DFT results

DFT-PBE gives Y2CrVO6 (P21/c) a density of 5.57 g/cm³, an energy above the convex hull of competing phases of 39 meV/atom and an atomization energy per atom of 6.51 eV/atom.